- crystalline GaAlAs₂ (P-4m2) with 3.4×10²⁰ cm⁻³ of Mg impurities at 3.12% Al-site occupancy, ordered alloy, periodic array of neutral dopants, at the undoped r2SCAN lattice, site symmetry -42m: r2SCAN (remark: not checked against measurements) mean nearest-neighbour distance of magnesium 2.538 Å, distance of Mg from the ideal lattice position 0.00 Å, mean undoped-host bond length at the substitution site 2.454 Å